Calculated properties

Nb4Zr2Sc4GeC8 (P2/m, no. 10)
functional: revTPSS
density: 5.76 g/cc
density of states at the Fermi level: 0.51 per eV per atom

GaCuSi2P4 (I-4, no. 82)
functional: r2SCAN meta-GGA
density: 3.54 g/cc
energy relative to competing phases: -20 meV atom⁻¹
E_coh: 4.06 eV/atom

Ta4TiAlLa4TlO20 (P21, no. 4)
functional: r2SCAN meta-GGA
density: 7.63 g/cc
energy relative to competing phases: 54 meV atom⁻¹
E_coh: 7.00 eV/atom

Sb2AsSe2 (C2/m)
functional: r2SCAN+D4
density: 5.90 g/cc
energy relative to competing phases: -3 meV atom⁻¹

InBiY2O7 (C2221, no. 20)
functional: r2SCAN meta-GGA
density: 6.70 g/cc
E_coh: 5.41 eV/atom

Sr9As16Te9 (Pmn21, no. 31)
functional: r2SCAN+rVV10
density: 4.99 g/cc
energy relative to competing phases: 27 meV atom⁻¹
E_coh: 3.67 eV/atom

V8Lu12C19 (R-3m, no. 166)
functional: r2SCAN meta-GGA
density: 9.45 g/cc
energy relative to competing phases: 10 meV atom⁻¹
E_coh: 6.56 eV/atom
density of states at the Fermi level: 0.30 per eV per atom

KH2N3O9 (P1, no. 1)
functional: r2SCAN+D3
density: 2.13 g/cc
energy relative to competing phases: 7 meV atom⁻¹

enargite-type copper selenophosphate
functional: r2SCAN meta-GGA
density: 5.48 g/cc
energy relative to competing phases: -18 meV atom⁻¹
E_coh: 3.36 eV/atom

HfIr (Cmcm)
functional: r2SCAN meta-GGA
density: 17.40 g/cc
energy relative to competing phases: 58 meV atom⁻¹
E_coh: 7.78 eV/atom
density of states at the Fermi level: 0.50 per eV per atom

TiZr4N (C2/c, no. 15)
functional: r2SCAN meta-GGA
density: 6.16 g/cc
energy relative to competing phases: 33 meV atom⁻¹
E_coh: 6.04 eV/atom
density of states at the Fermi level: 0.59 per eV per atom

La6Mg23 (Fm-3m)
functional: r2SCAN meta-GGA
density: 2.99 g/cc
energy relative to competing phases: 22 meV atom⁻¹
E_coh: 2.29 eV/atom
density of states at the Fermi level: 0.75 per eV per atom

GaTi8Ge2As (Pmm2, no. 25), NSP calculation
functional: r2SCAN meta-GGA
density: 5.97 g/cc
E_coh: 4.85 eV/atom
density of states at the Fermi level: 0.237 per eV per atom

Hf5O2 (C2/c)
functional: r2SCAN meta-GGA
density: 13.42 g/cc
energy relative to competing phases: 24 meV atom⁻¹
E_coh: 7.00 eV/atom
density of states at the Fermi level: 0.26 per eV per atom

NdLaO3 (Pna21, no. 33)
functional: PBE0
density: 6.62 g/cc
energy relative to competing phases: 64 meV atom⁻¹

Pd6Ge2Te (P-62m)
functional: r2SCAN+rVV10
density: 10.64 g/cc
energy relative to competing phases: 95 meV atom⁻¹
E_coh: 4.53 eV/atom
density of states at the Fermi level: 0.33 per eV per atom

NaLi3TiTeSe3 (Pnma)
functional: r2SCAN+rVV10
density: 3.42 g/cc
energy relative to competing phases: 34 meV atom⁻¹
E_coh: 3.66 eV/atom

Ge2Nb9S6 (P-62m, no. 189)
functional: DFT (PBEsol)
density: 6.34 g/cc
energy relative to competing phases: 55 meV atom⁻¹
density of states at the Fermi level: 0.57 per eV per atom

Ir6InSn2B3 (P-62m)
functional: r2SCAN meta-GGA
density: 14.22 g/cc
energy relative to competing phases: 18 meV atom⁻¹
E_coh: 6.10 eV/atom
density of states at the Fermi level: 0.30 per eV per atom

OsCd2O6 (P42/mnm, no. 136)
functional: r2SCAN meta-GGA
density: 7.22 g/cc
energy relative to competing phases: 80 meV atom⁻¹
E_coh: 4.08 eV/atom

RaAg2GeS4 (Ama2)
functional: r2SCAN+rVV10
density: 5.36 g/cc
energy relative to competing phases: 20 meV atom⁻¹
E_coh: 3.94 eV/atom

V8Nb7SiO32 (P1, no. 1)
functional: r2SCAN+U
density: 5.26 g/cc
energy relative to competing phases: 60 meV atom⁻¹

yttrium orthoscandate (YScO3) (Ibca, no. 73)
functional: r2SCAN meta-GGA
density: 4.51 g/cc
energy relative to competing phases: 38 meV atom⁻¹
E_coh: 7.16 eV/atom
experiment: YScO3 (perovskite, Pnma): density 4.931 g/cm³ (from unit-cell volume)

Co3AgGeO8 (R-3m, no. 166)
functional: r2SCAN meta-GGA
density: 5.18 g/cc
energy relative to competing phases: 73 meV atom⁻¹
E_coh: 4.53 eV/atom
density of states at the Fermi level: 0.30 per eV per atom